Calculated properties

| Crystal | Case | Theory | Remark | W-C bond length (min) [Å] | Longest W–C bond length [Å] | Height h above the top non-H atom of the adsorbate-free slab [Å] |
|---|---|---|---|---|---|---|
| bare Si(100), with buckled dimers (p(2×2)) | W atom (bonded to 6 C) of intact adsorbed W(CO)6, coverage 0.85 per nm² | r2SCAN+rVV10 | at best metastable, as a reacted form is lower | 1.95 | 2.15 | 3.0 |
| clean NiSi(010) surface (indexed in Pnma with b as the shortest axis) | W atom (bonded to 6 C) of intact adsorbed W(CO)6, surface coverage 0.89 nm⁻² | r2SCAN+rVV10 | the thin slab distorts; the surface is metastable, as it has a lower form; a bond of the surface opens | 1.99 | 2.36 | 2.5 |
| bare α-Al2O3(0001) | W atom (bonded to 6 C) of intact adsorbed W(CO)6, coverage 0.73 per nm² | r2SCAN+rVV10 | - | 2.02 | 2.07 | 4.1 |